* clean Si(111)-(2×2) adatom–rest-atom surface, etch step Br2(g) → 2 Br (each on 1 Si), with the surface's Si-Si and Si-Si and Si-Si parted, and Si-Si formed (Br2 breaking its Br-Br bond), surface area of 1.54 nm² per cell: HSE06-D3(BJ)//r2SCAN+rVV10 (remark: not checked against measurements) reaction energy (from the separated reactants to the product) -3.51 eV